Computed values

compound; functional; result
sample 3 of the contact of amorphous Zr₀.₅₀Si₀.₅₀ on silicon with Si replaced by P at plane 1, site 1 (4 Si neighbours); a tunnelling model on r2SCAN (VASP, relaxed); log10(contact resistivity in ohm-cm²) -9.38
Be moving from one O to the next past their shared Si⁴⁺ in model A of non-crystalline SiO₂ (around site 1, with Si-O-Si angles of 119° and 138°); PET-MAD (a learned potential); "reaction energy ΔE for the diffusion step 0.0761 eV; E_mig 1.19 eV"
Sb substituting for Si on the film side of the interface between Si and amorphous Ti₀.₅₀Si₀.₅₀ (sample 4, site 2, coordinated by 5 Ti and 2 Si); PET-MAD (a learned potential, unrelaxed); segregation energy E_seg from the bulk -0.959 eV
sample 2 of the contact of amorphous Co₀.₅₀Si₀.₅₀ on silicon with Si replaced by Ga at plane 4, site 2 (4 Si neighbours); r2SCAN (our DFT code, unrelaxed); "segregation energy E_seg from the bulk -0.172 eV; shift in the Schottky barrier for electrons 0.447 eV"